1. ZnMgSe₂ (space group P-4m2), Sn substituting for Se, ordered phase of the alloy: HSE06 hybrid DFT (remark: the host's gap may be too narrow) E(+/0) - E_VBM 1.32 eV, E_CBM - E(+/0) 1.62 eV, E(0/-) - E_VBM 2.14 eV, E_CBM - E(0/-) 0.80 eV
2. rhombohedral LaAlO3 (space group R-3c), Sr on La's site next to Sr on La's site, in its lowest form at each charge: DD-r2SCAN (remark: the pair may not be bound; not checked against measurements) E(0/2-) - E_VBM 0.71 eV
3. 4H-SiC (space group P6₃mc), B substituting for Si complexed with S substituting for C, lowest formation energy configuration for each q: r2SCAN meta-GGA (remark: its two charges lie on unlike sites or axes; not checked against measurements) E(+/0) - E_VBM 2.47 eV, linear pressure coefficient of ε(+1/0) − E_VBM 5 meV/GPa, pressure coefficient of EC − ε(+1/0) -2 meV/GPa
4. ferroelectric TaLiO₃ (space group R3c), Pt substituting for Ta: HSE06 hybrid DFT (remark: spin-orbit coupling matters here, and is left out; less sure for a partly filled d or f shell; a charge may not be stable; the host's gap is unsure) E(2+/+) - E_VBM 1.16 eV, E_CBM - E(2+/+) 4.27 eV, E(+/0) - E_VBM 1.34 eV, E_CBM - E(+/0) 4.09 eV, E(0/-) - E_VBM 1.52 eV, E_CBM - E(0/-) 3.91 eV
5. rutile MgF₂, Bi substituting for Mg: DD-RSH-CAM (remark: spin-orbit coupling matters here, and is left out; an unsure finite-size correction; the host's gap may be too wide) E(4-/5-) - E_VBM 13.63 eV, E_CBM - E(4-/5-) 0.58 eV
6. argutite (GeO₂), Cd substituting for Ge, total magnetic moment 1 μB for q = -1 and 0 μB for q = -2: HSE06 hybrid DFT E(-/2-) - E_VBM 1.43 eV, E_CBM - E(-/2-) 2.35 eV
7. AlN, Re substituting for Al, total magnetic moment 1 μB for q = +3 and 2 μB for q = +2: r2SCAN meta-GGA (remark: this method missed its lab check) E(3+/2+) - E_VBM 0.15 eV, E_CBM - E(3+/2+) 4.75 eV
8. corundum (Al₂O₃), C substituting for Al complexed with an O vacancy defect, net spin moment: 1 μB for charge -2, 0 μB for charge -3, metastable defect configuration for charge -2: DD-r2SCAN (remark: it has rearranged away from the named sites; the same atoms are lower as another defect; one charge is never the lowest (negative U); a lower electronic state was found) E(2-/3-) - E_VBM 3.81 eV, E_CBM - E(2-/3-) 6.34 eV
9. Si, substitutional Zn atom complexed with F in an interstitial position, total magnetic moment 1 μB for q = 0 and 0 μB for q = -1: HISS (remark: this method missed its lab check) E(0/-) - E_VBM 0.61 eV, E_CBM - E(0/-) 0.81 eV
10. substitutional Si on the W site next to S vacancy in freestanding 2H-WS₂ monolayer: rev-vdW-DF2 (remark: such values missed their lab check) E(-/2-) - E_VBM 2.22 eV, E_CBM - E(-/2-) -0.36 eV, ε(-1/-2) vs. vacuum -3.71 eV
11. wurtzite BeO (space group P63mc), Fe on Be's site: HSE06 hybrid DFT (remark: less sure for a partly filled d or f shell; the host's gap may be too narrow; this method missed its lab check) E(+/0) - E_VBM 3.40 eV, E_CBM - E(+/0) 6.17 eV, E(0/-) - E_VBM 6.70 eV, E_CBM - E(0/-) 2.86 eV, E(-/2-) - E_VBM 8.88 eV, E_CBM - E(-/2-) 0.69 eV
12. α-MoTe₂, Ge substituting for Mo: r2SCAN+rVV10 with HSE06 band edges (remark: a charge may not be stable) E(2+/+) - E_VBM 0.15 eV, E_CBM - E(2+/+) 1.04 eV, E(-/2-) - E_VBM 1.07 eV, E_CBM - E(-/2-) 0.12 eV